crystal; symmetry; system; theory; work function [eV]
dicopper antimonide; -; thin film exposing the (001) face, thickness ≈ 12 Å, As substituted for the outermost Sb; GGA-PBE; 4.50
WNb3Ta2C6(100) surface; C2/m, no. 12; t_film = 14.1 Å; GGA-PBE; 4.15
CuCo(11-20) surface; P-6m2, no. 187; t_film = 4.9 Å; GGA-PBEsol; 4.58
LaAu; Cmcm; (010) surface, 22.7 Å film; r²SCAN; 2.74